First-principles data

F on O's site next to Zn on Ga's site in beta-Ga2O3 (C2/m) (charge 0, on the O site with 3 Ga at 1.84 to 1.94 Å and the Ga site with 4 O at 1.84 to 1.87 Å, atom: Zn with 3 O at 1.87 to 1.90 Å and 1 F at 2.09 Å, part of the defect) was studied in PBEsol ΔSCF on r2SCAN geometries (remark: such values missed their lab check, which had only other elements), where its Zn 2p core-level shift with respect to Zn_Ga in the -1 charge state equals 0.98 eV.

The metal atom (of those within 4 Å) whose 1s level changes most at an O vacancy (charge +2) in amorphous In-Zn oxide (In:Zn = 1:2) was studied in LAK ΔSCF on r2SCAN geometries (remark: not checked against measurements; a learned potential made the glass; without the cell's charged background, about 0.2 eV higher per unit of positive charge; some sites include a lasting rearrangement of the glass), where its Zn 2p BE shift vs. the defect-free film's Zn mean (average of 22 Zn sites) equals 0.68 eV, its lower end of the range of Zn 2p binding-energy shifts ΔEb at 22 Zn sites (zero at the Zn mean of the film without defects) equals -0.18 eV, its Zn 2p core-level binding energy shift relative to the Zn average in the defect-free film (maximum over 22 sites where the atom is Zn) equals 1.26 eV, its average Zn 2p chemical shift for zinc bonded to 3 O (15 sites, relative to the mean zinc binding energy in the defect-free film) equals 0.86 eV and its average Zn 2p chemical shift for zinc bonded to 4 O (7 sites, relative to the mean zinc binding energy in the defect-free film) equals 0.29 eV.

Within r2SCAN ΔSCF, a Zn atom (neighbours O at 1.85, 1.96 and 2.04 Å; H at 1.65 Å; nearest metal Zn at 2.68 Å; 1.65 Å from the defect) at an O vacancy holding one H (charge +1; as H on metal; the missing O was bonded to 1 In, 1 Ga and 2 Zn; nearest metals Zn at 1.9 Å, Zn at 2.0 Å, Ga at 2.1 Å, In at 2.4 Å and In at 3.3 Å) in a-In–Ga–Zn–O with cation ratio In:Ga:Zn = 2:3:1 (remark: not checked against measurements; a learned potential made the glass; without the cell's charged background, about 0.2 eV higher per unit of positive charge) is found to have a Zn 2p binding energy relative to the average for zinc in the defect-free film of 0.22 eV.

A Zn atom (with a share of the trapped electrons; neighbours O at 1.98, 2.01 and 2.16 Å; nearest metal Zn at 2.55 Å; 1.67 Å from the defect) at an O vacancy (charge 0; the missing O was bonded to 1 In, 1 Ga and 2 Zn; nearest metals Zn at 1.6 Å, Zn at 1.7 Å, In at 2.2 Å, Ga at 2.4 Å and Zn at 2.8 Å) in amorphous In-Ga-Zn oxide (In:Ga:Zn = 1:3:6) was studied in r2SCAN ΔSCF (remark: not checked against measurements; a learned potential made the glass), where its Zn 2p binding energy relative to the average for zinc in the defect-free film equals 0.00 eV.

A Zn atom (neighbours O at 1.95, 1.97 and 2.04 Å; H at 1.61 Å; nearest metal Zn at 2.80 Å; 1.61 Å from the defect) at an O vacancy holding two H (charge 0; as two H on metals; the missing O was bonded to 1 In and 2 Zn; nearest metals Zn at 1.9 Å, In at 2.1 Å, Zn at 2.1 Å, Zn at 2.8 Å and Zn at 3.0 Å) in a-In–Ga–Zn–O with cation ratio In:Ga:Zn = 5:1:6 was studied in r2SCAN ΔSCF (remark: not checked against measurements; a learned potential made the glass; includes a lasting rearrangement of the glass), where its Zn 2p binding energy relative to the average for zinc in the defect-free film equals 0.16 eV.

A Zn atom (with a share of the trapped electrons; neighbours O at 1.93, 1.95 and 2.08 Å; nearest metal Zn at 2.44 Å; 1.69 Å from the defect) at an O vacancy with one H 3.7 Å away (charge -1; as H on metal; the missing O was bonded to 4 Zn; the metals nearest to the vacant site are Zn at 1.3 Å, Zn at 1.7 Å, Zn at 1.7 Å, Zn at 2.8 Å and In at 3.3 Å) in a-InZnO (In:Zn = 1:3) was studied in r2SCAN ΔSCF (remark: not checked against measurements; a learned potential made the glass; it may ionize in a larger cell; metals trap two of the electrons, and in HSE06 such forms are almost never as stable as charge +1; includes a lasting rearrangement of the glass; without the cell's charged background, about 0.2 eV higher per unit of positive charge), where its Zn 2p binding energy relative to the average for zinc in the defect-free film equals -0.24 eV.

A Zn atom (with a share of the trapped electrons; neighbours O at 1.88, 2.04 and 2.27 Å; nearest metal In at 2.80 Å; 1.6 Å from the defect) at an O vacancy with one H 2.6 Å away (charge -1; as H on metal; the missing O was bonded to 2 In and 2 Zn; the metals nearest to the vacant site are Zn at 1.6 Å, In at 1.9 Å, In at 2.1 Å, Zn at 2.5 Å and Zn at 3.5 Å) in a-In–Ga–Zn–O with cation ratio In:Ga:Zn = 2:1:1 was studied in LAK ΔSCF on r2SCAN geometries (remark: not checked against measurements; a learned potential made the glass; metals trap two of the electrons, and in HSE06 such forms are almost never as stable as charge +1; without the cell's charged background, about 0.2 eV higher per unit of positive charge), where its Zn 2p binding energy relative to the average for zinc in the defect-free film equals 0.39 eV.

Within LAK ΔSCF on r2SCAN geometries, a Zn atom (with a share of the trapped electrons; neighbours O at 1.96, 1.99 and 2.04 Å; nearest metal Ga at 2.39 Å; 4.61 Å from the defect) at an O vacancy holding one H (charge -1; as H on metal; the missing O was bonded to 1 In, 1 Ga and 2 Zn; nearest metals Zn at 1.9 Å, Zn at 2.0 Å, Ga at 2.2 Å, In at 2.2 Å and Ga at 3.4 Å) in a-In–Ga–Zn–O with cation ratio In:Ga:Zn = 1:4:1 (remark: not checked against measurements; a learned potential made the glass; metals trap two of the electrons, and in HSE06 such forms are almost never as stable as charge +1; includes a lasting rearrangement of the glass; without the cell's charged background, about 0.2 eV higher per unit of positive charge) is found to have a Zn 2p binding energy relative to the average for zinc in the defect-free film of -0.10 eV.

A Zn atom (neighbours O at 1.92, 1.93 and 2.04 Å; H at 1.69 Å; nearest metal In at 2.76 Å; 1.69 Å from the defect) at an O vacancy holding one H (charge +1; as H on metal; the missing O was bonded to 1 In, 1 Ga and 1 Zn; nearest metals Zn at 1.9 Å, In at 2.2 Å, In at 3.0 Å, Zn at 3.1 Å and Zn at 3.1 Å) in a-In–Ga–Zn–O with cation ratio In:Ga:Zn = 2:1:3 was studied in LAK ΔSCF on r2SCAN geometries (remark: not checked against measurements; a learned potential made the glass; includes a lasting rearrangement of the glass; without the cell's charged background, about 0.2 eV higher per unit of positive charge), where its Zn 2p binding energy relative to the average for zinc in the defect-free film equals 0.07 eV.

Within HSE06 ΔSCF on r2SCAN geometries, a Zn atom (neighbours O at 1.92, 2.01 and 2.03 Å; H at 1.66 Å; nearest metal Zn at 2.94 Å; 1.66 Å from the defect) at interstitial H (charge -1; as H on metal; nearest metals Zn at 1.7 Å, Zn at 1.8 Å, Zn at 2.2 Å, Zn at 2.7 Å and Zn at 2.7 Å) in a-InZnO (In:Zn = 1:5) (remark: not checked against measurements; a learned potential made the glass; usually not the lowest form at this charge; without the cell's charged background, about 0.2 eV higher per unit of positive charge) is found to have a Zn 2p binding energy relative to the average for zinc in the defect-free film of 0.01 eV.

A Zn atom (neighbours O at 1.85, 1.94, 2.02 and 2.04 Å; nearest metal Zn at 2.84 Å; 2.36 Å from the defect) at an O vacancy (charge +2; the missing O was bonded to 1 In, 1 Ga and 2 Zn; nearest metals Ga at 2.1 Å, Zn at 2.4 Å, In at 2.6 Å, Zn at 2.8 Å and In at 3.1 Å) in amorphous In-Ga-Zn oxide (In:Ga:Zn = 2:1:2) was studied in HSE06 ΔSCF on r2SCAN geometries (remark: not checked against measurements; a learned potential made the glass; includes a lasting rearrangement of the glass; without the cell's charged background, about 0.2 eV higher per unit of positive charge), where its Zn 2p binding energy relative to the average for zinc in the defect-free film equals 0.29 eV.

Within HSE06 ΔSCF on r2SCAN geometries, a Zn atom (with a share of the trapped electrons; neighbours O at 1.94, 1.96 and 2.25 Å; nearest metal Zn at 2.42 Å; 1.64 Å from the defect) at an O vacancy (charge 0; the missing O was bonded to 2 Ga and 2 Zn; nearest metals Zn at 1.6 Å, Zn at 1.6 Å, Ga at 1.9 Å, Ga at 2.5 Å and Ga at 3.5 Å) in a-GaZnO (Ga:Zn = 2:1) (remark: not checked against measurements; a learned potential made the glass) is found to have a Zn 2p binding energy relative to the average for zinc in the defect-free film of 0.30 eV.

A Zn atom (neighbours O at 1.90, 1.94 and 2.05 Å; H at 1.68 Å; nearest metal Zn at 2.74 Å; 1.68 Å from the defect) at an O vacancy holding two H (charge +2; as one H on metal and a hydroxyl; the missing O was bonded to 1 In, 1 Ga and 2 Zn; nearest metals Zn at 2.0 Å, Zn at 2.0 Å, In at 2.2 Å, Ga at 2.4 Å and Zn at 3.4 Å) in a-In–Ga–Zn–O with cation ratio In:Ga:Zn = 1:1:2 was studied in r2SCAN ΔSCF (remark: not checked against measurements; a learned potential made the glass; without the cell's charged background, about 0.2 eV higher per unit of positive charge), where its Zn 2p binding energy relative to the average for zinc in the defect-free film equals 0.50 eV.

Within HSE06 ΔSCF on r2SCAN geometries, a Zn atom (neighbours O at 1.92, 1.93 and 1.94 Å; nearest metal In at 2.83 Å; 2.1 Å from the defect) at an O vacancy (charge +2; the missing O was bonded to 2 In and 2 Zn; nearest metals Zn at 2.1 Å, In at 2.4 Å, Zn at 2.5 Å, In at 2.7 Å and In at 3.2 Å) in amorphous In-Zn oxide (In:Zn = 2:1) (remark: not checked against measurements; a learned potential made the glass; without the cell's charged background, about 0.2 eV higher per unit of positive charge) is found to have a Zn 2p binding energy relative to the average for zinc in the defect-free film of 0.74 eV.

A Zn atom (neighbours O at 1.91, 1.93 and 1.94 Å; nearest metal Zn at 3.14 Å; 2.66 Å from the defect) at an O vacancy (charge +2; the missing O was bonded to 3 In and 1 Zn; nearest metals In at 2.2 Å, In at 2.4 Å, Zn at 2.7 Å, In at 2.7 Å and Zn at 2.9 Å) in a-In–Ga–Zn–O with cation ratio In:Ga:Zn = 3:1:1 was studied in LAK ΔSCF on r2SCAN geometries (remark: not checked against measurements; a learned potential made the glass; without the cell's charged background, about 0.2 eV higher per unit of positive charge), where its Zn 2p binding energy relative to the average for zinc in the defect-free film equals 0.71 eV.

A Zn atom (neighbours O at 1.95, 1.99, 2.13 and 2.28 Å; H at 1.69 Å; nearest metal Ga at 2.79 Å; 1.69 Å from the defect) at interstitial H (charge -1; as H on metal; nearest metals Zn at 1.7 Å, Ga at 1.9 Å, Zn at 2.4 Å, Ga at 2.5 Å and In at 3.4 Å) in a-In–Ga–Zn–O with cation ratio In:Ga:Zn = 1:2:1 was studied in LAK ΔSCF on r2SCAN geometries (remark: not checked against measurements; a learned potential made the glass; usually not the lowest form at this charge; without the cell's charged background, about 0.2 eV higher per unit of positive charge), where its Zn 2p binding energy relative to the average for zinc in the defect-free film equals -0.04 eV.

Within r2SCAN ΔSCF, a Zn atom (with a share of the trapped electrons; neighbours O at 2.00, 2.03 and 2.03 Å; nearest metal Ga at 2.36 Å; 2.88 Å from the defect) at interstitial H (charge -1; as a hydroxyl; nearest metals Ga at 2.5 Å, Ga at 2.6 Å, Zn at 2.6 Å, Zn at 2.9 Å and Zn at 3.4 Å) in amorphous Ga-Zn oxide (Ga:Zn = 1:1) (remark: not checked against measurements; a learned potential made the glass; metals trap two of the electrons; includes a lasting rearrangement of the glass; without the cell's charged background, about 0.2 eV higher per unit of positive charge) is found to have a Zn 2p binding energy relative to the average for zinc in the defect-free film of -0.29 eV.

A Zn atom (neighbours O at 1.90, 1.94 and 2.14 Å; H at 1.62 Å; nearest metal Ga at 3.05 Å; 1.62 Å from the defect) at interstitial H (charge -1; as H on metal; nearest metals Zn at 1.6 Å, In at 1.9 Å, Zn at 2.5 Å, Ga at 3.5 Å and Ga at 3.5 Å) in InGaZnO₄ in the amorphous phase was studied in LAK ΔSCF on r2SCAN geometries (remark: not checked against measurements; a learned potential made the glass; usually not the lowest form at this charge; without the cell's charged background, about 0.2 eV higher per unit of positive charge), where its Zn 2p binding energy relative to the average for zinc in the defect-free film equals -0.05 eV.

Within LAK ΔSCF on r2SCAN geometries, a Zn atom (neighbours O at 1.92, 1.99 and 2.00 Å; H at 1.58 Å; nearest metal In at 3.02 Å; 1.58 Å from the defect) at an O vacancy with one H 3.7 Å away (charge -1; as H on metal; the missing O was bonded to 1 In, 1 Ga and 2 Zn; the metals nearest to the vacant site are Zn at 1.6 Å, In at 2.0 Å, In at 2.2 Å, Zn at 2.3 Å and Ga at 3.0 Å) in a-In–Ga–Zn–O with cation ratio In:Ga:Zn = 4:2:3 (remark: not checked against measurements; a learned potential made the glass; it may ionize in a larger cell; metals trap two of the electrons, and in HSE06 such forms are almost never as stable as charge +1; without the cell's charged background, about 0.2 eV higher per unit of positive charge) is found to have a Zn 2p binding energy relative to the average for zinc in the defect-free film of -0.13 eV.

A Zn atom (neighbours O at 1.83, 2.02, 2.07 and 2.07 Å; nearest metal Zn at 2.60 Å; 2.44 Å from the defect) at interstitial H (charge +1; as a hydroxyl; nearest metals Zn at 2.4 Å, Zn at 2.4 Å, Zn at 2.5 Å, Zn at 2.7 Å and In at 2.7 Å) in a-In–Ga–Zn–O with cation ratio In:Ga:Zn = 1:1:4 was studied in r2SCAN ΔSCF (remark: not checked against measurements; a learned potential made the glass; without the cell's charged background, about 0.2 eV higher per unit of positive charge), where its Zn 2p binding energy relative to the average for zinc in the defect-free film equals 0.55 eV.

Within HSE06 ΔSCF on r2SCAN geometries, a Zn atom (neighbours O at 1.87, 1.91, 2.07, 2.15 and 2.46 Å; nearest metal Ga at 2.72 Å; 2.26 Å from the defect) at interstitial H (charge +1; as a hydroxyl; nearest metals Zn at 2.3 Å, Zn at 2.3 Å, Zn at 2.5 Å, Zn at 2.6 Å and Zn at 2.6 Å) in a-GaZnO (Ga:Zn = 1:5) (remark: not checked against measurements; a learned potential made the glass; without the cell's charged background, about 0.2 eV higher per unit of positive charge) is found to have a Zn 2p binding energy relative to the average for zinc in the defect-free film of 0.11 eV.

Within PBEsol ΔSCF on HSE06 geometries, a Zn atom (bonded to 3 O at 1.89 to 2.01 Å and 1 N at 1.96 Å; bonded to the added N; 1.4 Å into the amorphous In3GaZn2O8 from the interface) at an O vacancy with added NH (charge 0; 0.1 Å into the amorphous In3GaZn2O8 from the interface) in a stack of amorphous HfO2 on amorphous In3GaZn2O8 (remark: atoms' shifts narrowly missed their lab check; one small model of the interface; a lower structure may be missing) is found to have a Zn 2p XPS peak shift toward higher binding energy from the average position inside the amorphous In₃GaZn₂O₈ before the defect is introduced of -0.37 eV, an initial-state component of the Zn 2p binding-energy shift, referenced to the average peak position inside the pristine a-In₃GaZn₂O₈ of -0.13 eV and a Zn 2p final-state shift, referenced to the mean peak position in the interior of the pristine amorphous In₃GaZn₂O₈ of -0.24 eV.

Within LAK ΔSCF on r2SCAN geometries, a Zn atom (with a share of the trapped electrons; neighbours O at 1.98, 2.04 and 2.05 Å; nearest metal Ga at 2.44 Å; 3.76 Å from the defect) at interstitial H (charge -1; as a hydroxyl; nearest metals Zn at 2.4 Å, In at 2.7 Å, In at 3.1 Å, Ga at 3.1 Å and Ga at 3.2 Å) in a-In–Ga–Zn–O with cation ratio In:Ga:Zn = 4:1:1 (remark: not checked against measurements; a learned potential made the glass; it may ionize in a larger cell; metals trap two of the electrons, and in HSE06 such forms are almost never as stable as charge +1; includes a lasting rearrangement of the glass; without the cell's charged background, about 0.2 eV higher per unit of positive charge) is found to have a Zn 2p binding energy relative to the average for zinc in the defect-free film of -0.51 eV.

Se on As's site next to Zn on Ga's site in zinc-blende GaAs (F-43m) (charge 0, atom: Zn with 3 As at 2.42 Å and 1 Se at 2.58 Å, part of the defect) was studied in HSE06 ΔSCF on r2SCAN geometries (remark: such values missed their lab check, which had only other elements; one k-point can split like atoms by about 0.3 eV), where its Zn 2p core-level shift with respect to Zn_Ga in the -1 charge state equals 0.52 eV.

An interstitial H atom (Hᵢ) in zinc-blende ZnS (charge -1, atom: Zn with 1 H at 1.78 Å, 4 S at 2.35 to 2.67 Å and 1 Zn at 2.99 Å, 1.8 Å from the defect) was studied in r2SCAN ΔSCF (remark: such values missed their lab check, which had only other elements), where its Zn 2p binding energy shift with respect to the pristine bulk equals -0.85 eV, its initial-state contribution to the Zn 2p core-level shift relative to the perfect crystal equals -0.87 eV and its final-state contribution to the Zn 2p core-level shift relative to the perfect crystal equals 0.02 eV.

A Zn atom (neighbours O at 2.01, 2.04, 2.07, 2.15 and 2.27 Å; nearest metal Zn at 2.68 Å) in amorphous In-Zn oxide (In:Zn = 5:1) (defect-free, quenched sample 3) was studied in LAK ΔSCF on r2SCAN geometries (remark: not checked against measurements; a learned potential made the glass), where its Zn 2p binding energy relative to the average for zinc in the defect-free film equals 0.18 eV.

A Zn atom (neighbours O at 1.85 and 1.94 Å; H at 1.58 Å; nearest metal Zn at 2.88 Å; 1.58 Å from the defect) at an O vacancy with one H 2.0 Å away (charge -1; as H on metal; the missing O was bonded to 1 In and 3 Zn; the metals nearest to the vacant site are In at 1.6 Å, Zn at 1.9 Å, Zn at 2.1 Å, Zn at 2.6 Å and Zn at 3.3 Å) in a-InZnO (In:Zn = 1:1) was studied in LAK ΔSCF on r2SCAN geometries (remark: not checked against measurements; a learned potential made the glass; it may ionize in a larger cell; metals trap two of the electrons, and in HSE06 such forms are almost never as stable as charge +1; without the cell's charged background, about 0.2 eV higher per unit of positive charge), where its Zn 2p binding energy relative to the average for zinc in the defect-free film equals 0.61 eV.

Within HSE06 ΔSCF, a Zn atom (bonded to 4 O at 1.90 to 2.12 Å; 4.5 Å from the defect's centre; 3.6 Å into the amorphous In3GaZn2O8 from the interface) at an O vacancy (charge 0; 1.1 Å into the amorphous In3GaZn2O8 from the interface) in a stack of bilayer of a-Al₂O₃ on top of a-In₃GaZn₂O₈ (remark: atoms' shifts narrowly missed their lab check; one small model of the interface; includes a wider rearrangement of the stack; atoms move off their sites) is found to have a Zn 2p chemical shift relative to the same atom in the absence of the defect of -0.09 eV.

A Zn atom (bonded to 4 O at 1.92 to 2.19 Å; 3.3 Å from the defect's centre; 6.2 Å into the amorphous InGaZnO4 from the interface) at an O vacancy with added 2 H (charge +4; 6.0 Å into the amorphous InGaZnO4 from the interface) in a stack of bilayer of a-SiO₂ on top of a-InGaZnO₄ was studied in HSE06 ΔSCF (remark: atoms' shifts narrowly missed their lab check; one small model of the interface; includes a wider rearrangement of the stack; an unsure alignment; the passivant doesn't stay bonded at the defect), where its Zn 2p chemical shift relative to the same atom in the absence of the defect equals 1.17 eV.

The metal atom (of those within 4 Å) whose 1s level changes most at an O vacancy (charge +2) in a-In–Ga–Zn–O with cation ratio In:Ga:Zn = 3:1:2 was studied in LAK ΔSCF on r2SCAN geometries (remark: not checked against measurements; a learned potential made the glass; without the cell's charged background, about 0.2 eV higher per unit of positive charge; some sites include a lasting rearrangement of the glass), where its Zn 2p BE shift vs. the defect-free film's Zn mean (average of 12 Zn sites) equals 0.52 eV, its lower end of the range of Zn 2p binding-energy shifts ΔEb at 12 Zn sites (zero at the Zn mean of the film without defects) equals -0.03 eV, its Zn 2p core-level binding energy shift relative to the Zn average in the defect-free film (maximum over 12 sites where the atom is Zn) equals 0.97 eV and its average Zn 2p chemical shift for zinc bonded to 4 O (6 sites, relative to the mean zinc binding energy in the defect-free film) equals 0.46 eV.

A random atom in amorphous In-Ga-Zn oxide (In:Ga:Zn = 10:1:1) (defect-free) was studied in HSE06 ΔSCF on r2SCAN geometries (remark: not checked against measurements; a learned potential made the glass), where its Zn 2p core-level shift (CLS) from the mean Zn 2p BE of the defect-free film, maximum across 14 sites equals 0.43 eV, its 1-standard-deviation spread of the Zn 2p XPS chemical shift over 14 sites equals 0.27 eV, its average Zn 2p chemical shift for zinc bonded to 4 O (8 sites, relative to the mean zinc binding energy in the defect-free film) equals 0.01 eV and its average Zn 2p chemical shift for zinc bonded to 5 O (6 sites, relative to the mean zinc binding energy in the defect-free film) equals -0.12 eV.

A Zn atom (neighbours O at 1.90, 1.93, 1.98 and 2.10 Å; nearest metal Ga at 2.81 Å) in a-In–Ga–Zn–O with cation ratio In:Ga:Zn = 1:3:2 (melt-quench model no. 6, without defects) was studied in r2SCAN ΔSCF (remark: not checked against measurements; a learned potential made the glass), where its Zn 2p binding energy relative to the average for zinc in the defect-free film equals 0.03 eV.